Computed values

Q: What does r²SCAN give for an O atom (bonded to 2 In and 1 Ga; 2.99 Å from the defect) at interstitial H (charge +1; as a hydroxyl; nearest metals Zn at 2.5 Å, Ga at 2.6 Å, In at 2.6 Å, Zn at 2.9 Å and In at 3.1 Å) in amorphous InGaZnO4 (cooled at 270 K/ps) (remark: such values missed their lab check; a learned potential made the glass)?
A: The ¹⁷O QCC (C_Q) is 5.49 MHz and the quadrupolar asymmetry parameter ηQ is 0.68.